Simulation summary

Crystal; Symmetry; System; Theory; Remark; Result
Fe7Co4Ni3; P4/mmm, #123; point defect Cu_Fe (site 3 of 4), 14.3% Cu; LDA; -; "near-Fermi-level density of states (DOS, window half-width ≈ 0.4 eV) 1.070 states/eV per atom; spin polarisation near the Fermi level -57.82 %; net spin magnetic moment per cell 24.22 Bohr magnetons; maximum local spin moment 2.649 Bohr magnetons"
Na3In; I4/mmm; neutral In vacancy, 32-atom cell; PBEsol; -; near-Fermi-level density of states (DOS, window half-width ≈ 0.4 eV) 0.500 states/eV per atom
TaWS3Te; P3m1; Cl substituting for S (site 3 of 3), 16.7% Cl; r2SCAN+rVV10; doubtful; near-Fermi-level density of states (DOS, window half-width ≈ 0.4 eV) 0.206 states/eV per atom
ZrTiGe2Si2; C2, #5; point defect Al_Si (14-fold site), 1 in 12; PBEsol; -; near-Fermi-level density of states (DOS, window half-width ≈ 0.4 eV) 0.377 states/eV per atom
HfTaTe4; P2/m, #10; point defect I_Te (next to 1 Hf and 2 Ta), 12.5% I; optB88-vdW; doubtful: the cells may differ in a second way, such as a distortion that only some of them made, so their differences needn't come from the stated change; near-Fermi-level density of states (DOS, window half-width ≈ 0.4 eV) 0.458 states/eV per atom
MoVSeTe3; P3m1, #156; point defect Sb_Te (site 1 of 3), 1 in 12; rev-vdW-DF2; -; "near-Fermi-level density of states (DOS, window half-width ≈ 0.4 eV) 0.581 states/eV per atom; spin polarisation near the Fermi level -14.15 %; net spin magnetic moment per cell 3.12 Bohr magnetons; maximum local spin moment 0.782 Bohr magnetons"
MoSi2-type Ti2Zn; -; neutral point defect V_Ti, 27-atom cell; PBEsol; -; near-Fermi-level density of states (DOS, window half-width ≈ 0.4 eV) 0.979 states/eV per atom
RuPdSi4; R-3m, #166; neutral point defect Si_Ru, 24-atom cell; LDA; -; near-Fermi-level density of states (DOS, window half-width ≈ 0.4 eV) 0.356 states/eV per atom
Ag9In2Sn; P2/m, #10; -; r2SCAN; -; near-Fermi-level density of states (DOS, window half-width ≈ 0.4 eV) 0.276 states/eV per atom
BaTaO3; Pm-3m, #221; -; revTPSS; -; near-Fermi-level density of states (DOS, window half-width ≈ 0.4 eV) 0.228 states/eV per atom
CuNiSe2; P3m1, #156; -; PBEsol; -; near-Fermi-level density of states (DOS, window half-width ≈ 0.4 eV) 0.558 states/eV per atom
BaCuP; P63/mmc, #194; neutral point defect V_Ba, 24-atom cell; LDA; doubtful: the average over energy may be far from the value at the Fermi level itself, and can even change the other way; near-Fermi-level density of states (DOS, window half-width ≈ 0.4 eV) 0.276 states/eV per atom